Relaxed structures from a DFT study of an ordered monolayer of the amine C4H11N (R-NH2 → RNH2*, R = butyl) on bare wurtzite ZnO(10-10)

They can include metastable forms, forms that only their symmetry keeps from distorting, and reference structures, such as a clean host or a free molecule. Many lattices were held, and may come from another functional. Learned potentials proposed many of the starting structures, and made any amorphous part.

A slab (12 C, 33 H, 3 N, 32 O and 32 Zn atoms), relaxed in rev-vdW-DF2 with the first 32 atoms held:
112
Lattice="12.9026 0 0 0 5.1962 0 0 0 36" pbc="T T F"
O 1.611 1.972 1
O 4.837 1.972 1
O 8.062 1.972 1
O 11.288 1.972 1
Zn 1.607 0.163 1.344
Zn 4.833 0.163 1.344
Zn 8.059 0.163 1.344
Zn 11.284 0.163 1.344
Zn 3.224 2.578 1.815
Zn 6.45 2.578 1.815
Zn 9.675 2.578 1.815
Zn 12.901 2.578 1.815
O 3.22 4.541 1.964
O 6.446 4.541 1.964
O 9.671 4.541 1.964
O 12.897 4.541 1.964
O 0.003 1.941 3.765
O 3.228 1.941 3.765
O 6.454 1.941 3.765
O 9.68 1.941 3.765
Zn -0.001 5.179 3.878
Zn 3.225 5.179 3.878
Zn 6.45 5.179 3.878
Zn 9.676 5.179 3.878
Zn 1.616 2.556 4.675
Zn 4.841 2.556 4.675
Zn 8.067 2.556 4.675
Zn 11.293 2.556 4.675
O 1.612 4.53 4.758
O 4.838 4.53 4.758
O 8.064 4.53 4.758
O 11.289 4.53 4.758
O 1.648 1.931 6.579
O 4.848 1.938 6.598
O 8.031 1.929 6.582
O 11.287 1.939 6.585
Zn 1.632 5.143 6.665
Zn 4.844 5.149 6.666
Zn 8.045 5.142 6.662
Zn 11.29 5.151 6.659
Zn 0.035 2.546 7.498
Zn 9.641 2.537 7.511
Zn 3.244 2.536 7.599
Zn 6.441 2.53 7.619
O 0.002 4.529 7.601
O 3.236 4.526 7.621
O 6.45 4.523 7.632
O 9.673 4.523 7.6
O 0.01 1.922 9.405
O 9.651 1.92 9.426
O 3.217 1.929 9.494
O 6.464 1.929 9.519
Zn 0.007 5.131 9.526
Zn 3.239 5.122 9.539
Zn 6.459 5.114 9.547
Zn 9.665 5.12 9.515
Zn 11.289 2.75 9.982
Zn 1.591 2.614 10.423
Zn 4.809 2.616 10.447
Zn 8.065 2.616 10.459
O 1.612 4.528 10.466
O 4.841 4.534 10.509
O 8.073 4.533 10.51
O 11.285 4.562 10.483
H 1.553 0.491 11.658
H 5.037 0.495 11.694
H 8.444 0.481 11.698
N 1.43 1.447 12.118
N 8.643 1.432 12.138
H 9.661 1.556 12.075
N 5.165 1.449 12.161
H 6.176 1.593 12.24
H 12.283 1.072 12.319
H 12.477 3.523 12.643
H 2.238 1.624 12.716
C 0.207 1.468 12.941
H 3.416 3.317 13.171
H 3.695 0.792 13.493
C 4.548 1.493 13.497
C 12.784 2.86 13.475
H 7.125 3.322 13.489
C 8.234 1.465 13.557
H 7.341 0.826 13.667
H 0.315 0.764 13.79
C 4.09 2.883 13.937
H 0.8 3.305 13.905
H 8.823 3.514 13.913
H 4.963 3.561 13.973
H 10.801 2.318 14.125
C 7.942 2.868 14.082
H 9.009 0.993 14.19
H 5.242 1.089 14.261
H 10.959 4.84 14.272
C 11.695 2.811 14.547
C 11.311 4.186 15.087
H 2.256 4.686 15.078
H 2.529 2.157 15.247
C 3.398 2.84 15.303
H 12.029 2.165 15.381
C 7.581 2.839 15.57
H 6.364 4.649 15.615
H 12.175 4.681 15.561
H 6.737 2.141 15.725
H 10.512 4.117 15.843
C 2.938 4.208 15.803
H 4.084 2.39 16.045
H 3.793 4.886 15.951
H 8.43 2.411 16.137
H 8.062 4.909 16.074
C 7.22 4.204 16.151
H 2.404 4.128 16.762
H 6.943 4.128 17.214

A slab (12 C, 33 H, 3 N, 32 O and 32 Zn atoms), relaxed in rev-vdW-DF2 with the first 32 atoms held:
112
Lattice="-6.4513 5.1962 0 -6.4513 -5.1962 0 0 0 36" pbc="T T F"
O -8.066 -3.225 1
O -4.84 -3.225 1
O -8.066 1.972 1
O -4.84 1.971 1
Zn -11.295 0.163 1.344
Zn -8.07 0.163 1.344
Zn -4.844 0.163 1.344
Zn -1.618 0.163 1.344
Zn -6.453 -2.618 1.815
Zn -9.678 2.578 1.815
Zn -6.453 2.578 1.815
Zn -3.227 2.578 1.815
O -9.682 -0.655 1.964
O -6.457 -0.655 1.964
O -3.231 -0.655 1.964
O -6.457 4.541 1.964
O -6.449 -3.255 3.765
O -9.674 1.941 3.765
O -6.449 1.941 3.765
O -3.223 1.941 3.765
Zn -9.678 -0.017 3.878
Zn -6.452 -0.017 3.878
Zn -3.227 -0.017 3.878
Zn -6.452 5.179 3.878
Zn -8.061 -2.64 4.675
Zn -4.836 -2.64 4.675
Zn -8.061 2.556 4.675
Zn -4.836 2.556 4.675
O -11.29 -0.666 4.758
O -8.065 -0.666 4.758
O -4.839 -0.666 4.758
O -1.613 -0.666 4.758
O -8.094 -3.268 6.58
O -4.842 -3.259 6.583
O -8.032 1.932 6.581
O -4.843 1.942 6.601
Zn -11.29 -0.052 6.663
Zn -8.055 -0.051 6.661
Zn -1.609 -0.055 6.667
Zn -4.836 -0.038 6.661
Zn -6.486 -2.659 7.516
Zn -9.647 2.546 7.504
O -9.67 -0.679 7.593
O -6.442 -0.67 7.623
O -3.228 -0.664 7.623
Zn -6.443 2.54 7.608
Zn -3.236 2.529 7.601
O -6.448 4.528 7.616
O -6.482 -3.298 9.417
O -9.664 1.898 9.396
Zn -9.681 -0.119 9.507
Zn -6.46 -0.032 9.531
Zn -3.203 -0.035 9.54
O -6.462 1.958 9.518
O -3.225 1.954 9.514
Zn -6.419 5.085 9.55
Zn -4.847 -2.484 9.971
Zn -8.103 2.605 10.437
Zn -8.035 -2.572 10.45
O -8.048 -0.658 10.485
O -4.829 -0.673 10.483
O -1.608 -0.679 10.482
O -11.263 -0.608 10.527
Zn -4.82 2.671 10.466
H -1.548 0.484 11.645
H -8.37 0.459 11.729
H -4.941 0.517 11.789
H -9.721 1.366 11.88
N -7.875 -3.767 12.131
N -8.712 1.405 12.081
H -6.228 1.483 12.119
H -5.804 -4.043 12.242
N -5.202 1.468 12.164
H -2.227 1.57 12.749
C -6.632 -3.786 12.929
H -6.17 -1.665 12.937
H -10.863 -1.375 13.38
H -1.825 -1.439 13.438
C -8.531 1.616 13.526
H -3.5 -1.957 13.615
C -4.786 1.701 13.557
H -6.676 -4.609 13.67
C -6.377 -2.474 13.665
H -3.72 1.441 13.66
H -7.475 1.43 13.784
H -6.073 3.411 13.79
H -8.357 -1.648 13.984
C -8.922 3.024 13.959
C -5.022 3.139 14.004
H -9.119 0.873 14.103
H -5.315 1.009 14.244
H -5.462 -2.604 14.274
C -7.534 -2.074 14.589
H -7.939 -2.983 15.073
H -6.707 -0.163 15.251
H -10.893 0.303 15.393
H -2.169 0.172 15.469
C -8.827 3.2 15.475
C -4.731 3.338 15.492
H -10.128 -2.117 15.697
C -7.13 -1.085 15.681
H -3.841 -0.395 15.681
H -7.792 2.989 15.804
C -2.792 -0.604 15.944
H -12.534 -0.185 15.87
C -11.465 -0.437 15.978
H -9.46 2.439 15.97
H -5.336 2.622 16.081
H -6.363 -1.523 16.341
H -7.988 -0.793 16.308
H -2.689 -0.493 17.035
H -11.197 -0.309 17.038

A slab (12 C, 33 H, 3 N, 32 O and 32 Zn atoms), relaxed in rev-vdW-DF2 with the first 32 atoms held:
112
Lattice="-9.677 5.1962 0 -3.2257 -5.1962 0 0 0 36" pbc="T T F"
O -4.84 -3.225 1
O -11.292 1.971 1
O -8.066 1.971 1
O -4.84 1.972 1
Zn -11.295 0.163 1.344
Zn -8.07 0.163 1.344
Zn -4.844 0.163 1.344
Zn -1.618 0.163 1.344
Zn -6.453 -2.618 1.815
Zn -3.227 -2.618 1.815
Zn -9.678 2.578 1.815
Zn -6.453 2.578 1.815
O -9.682 -0.655 1.964
O -6.457 -0.655 1.964
O -3.231 -0.655 1.964
O -9.682 4.541 1.964
O -6.449 -3.256 3.765
O -3.223 -3.256 3.765
O -9.674 1.941 3.765
O -6.449 1.941 3.765
Zn -9.678 -0.017 3.878
Zn -6.452 -0.017 3.878
Zn -3.227 -0.017 3.878
Zn -9.678 5.179 3.878
Zn -4.836 -2.64 4.675
Zn -11.287 2.556 4.675
Zn -8.061 2.556 4.675
Zn -4.836 2.556 4.675
O -11.29 -0.666 4.758
O -8.065 -0.666 4.758
O -4.839 -0.666 4.758
O -1.613 -0.666 4.758
O -4.872 -3.266 6.581
O -11.292 1.938 6.587
O -8.034 1.922 6.576
O -4.839 1.947 6.6
Zn -8.063 -0.063 6.663
Zn -1.618 -0.053 6.667
Zn -11.291 -0.05 6.663
Zn -4.842 -0.033 6.662
Zn -3.262 -2.648 7.505
Zn -9.64 2.531 7.513
Zn -6.464 -2.648 7.601
O -9.679 -0.679 7.603
O -6.447 -0.661 7.62
O -3.231 -0.665 7.623
Zn -6.449 2.525 7.611
O -9.68 4.519 7.614
O -3.257 -3.285 9.41
O -9.648 1.898 9.416
O -6.445 -3.245 9.504
Zn -9.686 -0.122 9.524
Zn -6.468 -0.061 9.53
Zn -3.248 -0.033 9.537
O -6.466 1.946 9.516
Zn -9.626 5.117 9.541
Zn -1.612 -2.493 9.969
Zn -4.819 -2.561 10.431
Zn -8.047 -2.573 10.466
O -8.06 -0.657 10.502
O -1.612 -0.679 10.464
O -11.278 -0.635 10.523
O -4.842 -0.648 10.488
Zn -8.08 2.644 10.455
H -8.404 0.478 11.688
H -5.063 0.492 11.682
H -1.487 0.503 11.677
H -9.685 1.484 11.979
N -4.629 -3.738 12.129
N -8.666 1.428 12.101
N -5.197 1.439 12.161
H -6.209 1.583 12.229
H -2.546 -3.871 12.32
H -5.452 -3.6 12.721
H -2.976 -1.528 12.88
C -3.417 -3.646 12.965
H -6.842 -1.823 13.387
H -7.467 3.508 13.431
H -3.692 0.838 13.487
C -4.611 1.449 13.511
C -8.347 1.535 13.537
C -3.295 -2.277 13.631
H -3.425 -4.437 13.742
H -7.399 1.002 13.727
H -9.186 3.507 13.797
H -4.299 -1.96 13.979
H -8.479 -1.757 14.041
C -8.24 2.977 14.02
C -7.547 -2.353 14.06
H -9.108 1.001 14.138
H -5.277 0.923 14.224
H -11.023 2.552 14.497
C -2.342 -2.296 14.826
H -1.826 -0.177 14.826
H -6.035 -2.962 15.488
C -6.998 -2.416 15.488
C -2.217 -0.941 15.518
H -10.33 -0.129 15.519
C -7.933 3.048 15.517
H -2.698 -3.047 15.556
H -6.086 -0.437 15.57
H -6.976 2.529 15.716
H -3.199 -0.59 15.878
H -12.056 -0.205 15.923
C -6.809 -1.046 16.135
C -11.092 -0.72 16.054
H -4.459 2.174 16.109
H -8.703 2.481 16.074
H -7.759 -0.488 16.169
H -1.54 -0.987 16.385
H -10.842 -0.7 17.126
H -6.434 -1.135 17.167

A slab (8 C, 22 H, 2 N, 24 O and 24 Zn atoms), relaxed in rev-vdW-DF2 with the first 24 atoms held:
80
Lattice="9.677 0 0 0 5.1962 0 0 0 36" pbc="T T F"
O 1.611 1.972 1
O 4.837 1.972 1
O 8.062 1.972 1
Zn 1.607 0.163 1.344
Zn 4.833 0.163 1.344
Zn 8.059 0.163 1.344
Zn 3.224 2.578 1.815
Zn 6.45 2.578 1.815
Zn 9.676 2.578 1.815
O 3.22 4.541 1.964
O 6.446 4.541 1.964
O 9.671 4.541 1.964
O 0.003 1.941 3.765
O 3.228 1.941 3.765
O 6.454 1.941 3.765
Zn -0.001 5.179 3.878
Zn 3.225 5.179 3.878
Zn 6.45 5.179 3.878
Zn 1.616 2.556 4.675
Zn 4.841 2.556 4.675
Zn 8.067 2.556 4.675
O 1.612 4.53 4.758
O 4.838 4.53 4.758
O 8.064 4.53 4.758
O 1.614 1.939 6.587
O 4.874 1.929 6.584
O 8.036 1.93 6.585
Zn 1.609 5.149 6.661
Zn 4.856 5.141 6.664
Zn 8.051 5.142 6.667
Zn 3.261 2.536 7.512
Zn 9.647 2.543 7.515
Zn 6.454 2.533 7.629
O 3.227 4.522 7.597
O 6.451 4.524 7.637
O 9.674 4.528 7.612
O 3.259 1.916 9.423
O 9.665 1.921 9.424
O 6.461 1.929 9.526
Zn 3.232 5.118 9.515
Zn 9.666 5.127 9.541
Zn 6.448 5.119 9.562
Zn 1.625 2.74 9.991
Zn 4.851 2.607 10.464
Zn 8.091 2.61 10.461
O 4.827 4.524 10.494
O 8.067 4.527 10.498
O 1.618 4.555 10.486
H 4.516 0.481 11.666
H 8.122 0.5 11.716
N 4.376 1.434 12.127
N 8.275 1.453 12.168
H 3.363 1.564 12.228
H 0.641 1.014 12.275
H 0.489 3.491 12.54
H 7.497 1.646 12.803
C 9.541 1.451 12.931
H 6.145 3.302 13.053
H 5.891 0.787 13.403
C 5.035 1.483 13.445
C 0.267 2.842 13.409
H 9.454 0.77 13.8
H 2.296 2.245 13.849
C 5.504 2.878 13.852
H 9.09 3.308 13.938
H 4.631 3.553 13.915
H 2.262 4.764 13.873
H 4.366 1.079 14.23
C 1.475 2.793 14.347
C 1.972 4.176 14.761
H 7.403 4.683 14.867
H 7.116 2.163 15.11
H 1.223 2.199 15.245
C 6.256 2.856 15.186
H 1.184 4.735 15.292
H 2.842 4.111 15.434
C 6.75 4.23 15.633
H 5.908 4.92 15.802
H 5.6 2.429 15.967
H 7.326 4.168 16.569

A slab (8 C, 22 H, 2 N, 24 O and 24 Zn atoms), relaxed in rev-vdW-DF2 with the first 24 atoms held:
80
Lattice="-6.4513 5.1962 0 -3.2257 -5.1962 0 0 0 36" pbc="T T F"
O -4.84 -3.225 1
O -8.066 1.972 1
O -4.84 1.972 1
Zn -8.07 0.163 1.344
Zn -4.844 0.163 1.344
Zn -1.618 0.163 1.344
Zn -3.227 -2.618 1.815
Zn -6.453 2.578 1.815
Zn -3.227 2.578 1.815
O -6.457 -0.655 1.964
O -3.231 -0.655 1.964
O -6.457 4.541 1.964
O -3.223 -3.256 3.765
O -6.449 1.941 3.765
O -3.223 1.941 3.765
Zn -6.452 -0.017 3.878
Zn -3.227 -0.017 3.878
Zn -6.452 5.179 3.878
Zn -4.836 -2.64 4.675
Zn -8.061 2.556 4.675
Zn -4.836 2.556 4.675
O -8.065 -0.666 4.758
O -4.839 -0.666 4.758
O -1.613 -0.666 4.758
O -4.812 -3.26 6.584
O -8.079 1.931 6.581
O -4.833 1.944 6.594
Zn -8.071 -0.052 6.667
Zn -4.844 -0.044 6.665
Zn -1.615 -0.047 6.666
Zn -6.476 2.545 7.525
Zn -3.19 2.543 7.533
Zn -3.217 -2.645 7.595
O -6.458 -0.666 7.625
O -3.23 -0.658 7.613
O -6.455 4.53 7.628
O -6.454 1.924 9.436
O -3.172 1.921 9.449
O -3.196 -3.25 9.487
Zn -3.252 -0.091 9.547
Zn -0.035 -0.039 9.543
Zn -6.42 -0.068 9.556
Zn -4.811 2.714 10.022
Zn -4.802 -2.544 10.436
Zn -8.035 2.626 10.436
O -8.077 -0.657 10.495
O -1.629 -0.66 10.488
O -4.843 -0.631 10.524
H -1.924 0.543 11.718
H -8.024 0.536 11.758
N -4.886 -3.725 12.149
N -7.862 1.492 12.182
H -5.805 1.102 12.269
H -3.946 -3.904 12.512
H -6.004 3.562 12.626
H -2.171 -3.481 12.83
H -3.47 2.286 12.824
C -6.59 1.497 12.94
H -4.874 -1.273 13.24
C -2.51 1.95 13.253
C -6.24 2.884 13.47
H -1.738 -1.389 13.701
H -6.663 0.789 13.789
C -5.041 -2.09 13.969
H -2.736 1.135 13.97
H -5.317 2.79 14.071
H -4.036 -2.434 14.293
C -7.335 3.511 14.339
H -3.168 -4.915 14.429
H -6.772 -1.175 14.885
C -0.381 -0.466 15.114
H -7.717 2.759 15.058
C -5.789 -1.574 15.196
H -4.789 0.364 15.278
H -1.187 0.028 15.679
H -6.043 4.446 15.829
H -6.002 -2.415 15.882
C -5.005 -0.492 15.94
H -4.039 -0.885 16.298
H -5.558 -0.114 16.813

A slab (8 C, 22 H, 2 N, 24 O and 24 Zn atoms), relaxed in rev-vdW-DF2 with the first 24 atoms held:
80
Lattice="9.677 0 0 0 5.1962 0 0 0 36" pbc="T T F"
O 1.611 1.972 1
O 4.837 1.972 1
O 8.062 1.972 1
Zn 1.607 0.163 1.344
Zn 4.833 0.163 1.344
Zn 8.059 0.163 1.344
Zn 3.224 2.578 1.815
Zn 6.45 2.578 1.815
Zn 9.676 2.578 1.815
O 3.22 4.541 1.964
O 6.446 4.541 1.964
O 9.671 4.541 1.964
O 0.003 1.941 3.765
O 3.228 1.941 3.765
O 6.454 1.941 3.765
Zn -0.001 5.179 3.878
Zn 3.225 5.179 3.878
Zn 6.45 5.179 3.878
Zn 1.616 2.556 4.675
Zn 4.841 2.556 4.675
Zn 8.067 2.556 4.675
O 1.612 4.53 4.758
O 4.838 4.53 4.758
O 8.064 4.53 4.758
O 1.616 1.938 6.586
O 4.878 1.931 6.585
O 8.031 1.931 6.587
Zn 1.616 5.149 6.661
Zn 4.858 5.143 6.664
Zn 8.048 5.143 6.665
Zn 3.263 2.539 7.509
Zn 9.647 2.538 7.513
Zn 6.454 2.533 7.641
O 3.233 4.524 7.601
O 6.452 4.525 7.641
O 9.675 4.524 7.598
O 3.258 1.916 9.416
O 9.656 1.918 9.423
O 6.452 1.933 9.545
Zn 3.252 5.118 9.523
Zn 9.671 5.12 9.519
Zn 6.451 5.122 9.563
Zn 1.619 2.734 9.988
Zn 4.819 2.607 10.479
Zn 8.078 2.617 10.472
O 4.839 4.526 10.511
O 8.072 4.532 10.491
O 1.618 4.551 10.467
H 4.78 0.507 11.743
H 8.267 0.499 11.675
H 2.507 0.964 11.879
N 8.492 1.436 12.138
N 4.521 1.443 12.181
H 9.512 1.427 12.245
C 3.145 1.314 12.711
H 5.17 1.652 12.945
H 2.781 2.306 13.035
H 1.102 4.737 13.27
H 6.705 4.935 13.282
H 6.994 2.252 13.396
C 7.851 1.556 13.466
H 3.553 4.564 13.523
C 3.032 0.292 13.842
C 7.392 0.205 14.015
H 8.265 4.726 14.079
H 8.557 2.033 14.17
C 1.578 5.151 14.18
H 1.035 0.888 14.43
H 3.555 0.66 14.747
H 1.971 3.221 15.12
H 5.468 3.729 15.17
H 5.875 1.032 15.319
C 1.45 4.167 15.343
C 6.711 0.31 15.379
H 0.396 3.925 15.56
C 6.187 4.163 15.885
H 7.008 3.439 16.013
H 7.422 0.734 16.114
H 1.893 4.579 16.265
H 5.675 4.264 16.854

A slab (4 C, 11 H, 1 N, 16 O and 16 Zn atoms), relaxed in rev-vdW-DF2 with the first 16 atoms held:
48
Lattice="6.4513 0 0 0 5.1962 0 0 0 36" pbc="T T F"
O 1.611 1.972 1
O 4.837 1.972 1
Zn 1.607 0.163 1.344
Zn 4.833 0.163 1.344
Zn 3.224 2.578 1.815
Zn 6.45 2.578 1.815
O 3.22 4.541 1.964
O 6.446 4.541 1.964
O 0.003 1.941 3.765
O 3.228 1.941 3.765
Zn 3.225 5.179 3.878
Zn 6.45 5.179 3.878
Zn 1.616 2.556 4.675
Zn 4.841 2.556 4.675
O 1.612 4.53 4.758
O 4.838 4.53 4.758
O 1.61 1.939 6.6
O 4.842 1.922 6.574
Zn 1.615 5.147 6.668
Zn 4.846 5.135 6.665
Zn 3.248 2.539 7.543
Zn 6.428 2.541 7.552
O 0.004 4.526 7.625
O 3.231 4.524 7.612
O 3.257 1.922 9.454
O 6.41 1.921 9.472
Zn 3.259 5.122 9.542
Zn 0 5.125 9.562
Zn 1.609 2.723 10.025
Zn 4.831 2.605 10.509
O 4.852 4.519 10.499
O 1.632 4.55 10.469
H 4.892 0.498 11.782
H 2.681 0.925 12.123
N 4.698 1.445 12.214
H 3.004 3.49 12.401
H 0.845 2.274 12.637
C 3.361 1.403 12.852
H 5.423 1.653 12.907
H 0.844 4.737 12.883
C 2.83 2.782 13.233
C 1.328 2.733 13.524
H 3.378 0.739 13.737
C 0.701 4.102 13.773
H 6.069 4.022 13.967
H 3.379 3.182 14.109
H 1.129 2.05 14.372
H 1.162 4.598 14.644

A slab (4 C, 11 H, 1 N, 16 O and 16 Zn atoms), relaxed in rev-vdW-DF2 with the first 16 atoms held:
48
Lattice="-3.2257 5.1962 0 -3.2257 -5.1962 0 0 0 36" pbc="T T F"
O -4.84 1.972 1
O -1.615 1.972 1
Zn -4.844 0.163 1.344
Zn -1.618 0.163 1.344
Zn -3.227 -2.618 1.815
Zn -3.227 2.578 1.815
O -3.231 -0.655 1.964
O -3.231 4.541 1.964
O -3.223 -3.255 3.765
O -3.223 1.941 3.765
Zn -3.227 -0.017 3.878
Zn -3.227 5.179 3.878
Zn -4.836 2.556 4.675
Zn -1.61 2.556 4.675
O -4.839 -0.666 4.758
O -1.613 -0.666 4.758
O -1.614 1.922 6.573
O -4.838 1.951 6.601
Zn -1.614 -0.065 6.669
Zn -4.841 -0.034 6.663
Zn -3.253 -2.646 7.543
Zn -3.199 2.549 7.546
O -3.232 -0.661 7.621
O -3.222 4.533 7.621
O -3.265 -3.265 9.453
O -3.183 1.935 9.464
Zn -3.262 -0.058 9.554
Zn -3.198 5.135 9.554
Zn -1.613 -2.496 10.04
Zn -4.832 -2.532 10.489
O -1.619 -0.664 10.463
O -4.842 -0.623 10.515
H -1.634 0.513 11.702
N -1.553 1.459 12.169
H -2.7 -3.894 12.317
H -2.38 1.591 12.761
C -3.549 -3.679 12.993
H -2.749 4.093 12.964
H -1.275 -1.136 13.133
H -3.427 -2.649 13.371
C -3.567 4.25 13.692
C -3.529 -4.681 14.149
H -3.555 2.221 14.529
H -5.837 0.692 14.742
H -1.153 0.721 14.831
C -3.457 3.27 14.86
H -2.489 3.368 15.379
H -4.25 3.445 15.605

A slab (4 C, 11 H, 1 N, 16 O and 16 Zn atoms), relaxed in rev-vdW-DF2 with the first 16 atoms held:
48
Lattice="6.4513 0 0 0 5.1962 0 0 0 36" pbc="T T F"
O 1.611 1.972 1
O 4.837 1.972 1
Zn 1.607 0.163 1.344
Zn 4.833 0.163 1.344
Zn 3.224 2.578 1.815
Zn 6.45 2.578 1.815
O 3.22 4.541 1.964
O 6.446 4.541 1.964
O 0.003 1.941 3.765
O 3.228 1.941 3.765
Zn 3.225 5.179 3.878
Zn 6.45 5.179 3.878
Zn 1.616 2.556 4.675
Zn 4.841 2.556 4.675
O 1.612 4.53 4.758
O 4.838 4.53 4.758
O 1.61 1.926 6.575
O 4.845 1.942 6.601
Zn 1.608 5.14 6.663
Zn 4.844 5.15 6.666
Zn 3.205 2.547 7.537
Zn 0.025 2.546 7.556
O 0.002 4.53 7.626
O 3.225 4.53 7.606
O 3.184 1.927 9.447
O 0.042 1.925 9.477
Zn 3.21 5.131 9.533
Zn 0.01 5.128 9.564
Zn 4.835 2.718 10.024
Zn 1.614 2.62 10.513
O 1.616 4.532 10.498
O 4.829 4.544 10.458
H 1.686 0.502 11.728
H 3.88 1.837 12.091
N 1.818 1.444 12.206
H 3.471 4.586 12.591
H 5.639 0.56 12.752
C 3.152 1.492 12.851
H 1.076 1.556 12.903
H 5.611 3.334 13.149
C 3.648 0.145 13.377
H 3.142 2.262 13.64
C 5.15 0.186 13.67
C 5.746 4.016 14.003
H 0.376 4.089 14.209
H 3.076 5.042 14.277
H 5.361 0.905 14.483
H 5.263 3.564 14.886
